First-principles data

| formula | system | functional | on-site force constant (stiffest axis, with all other atoms held) [eV/Å²] | on-site force constant (middle axis, with all other atoms held) [eV/Å²] | on-site force constant (softest axis, with all other atoms held) [eV/Å²] |
|---|---|---|---|---|---|
| 4H-SiC | O–Si defect pair (O_i–Si_C), 4H polytype, charge -2, Cs symmetry, atom: the defect's O, with 3 Si as neighbours | r²SCAN | 28.8 | 21.3 | 13.5 |